compound	symmetry	theory	V/N [Å^3/atom]
La4Se5S	Pm	DFT (PBEsol)	28.8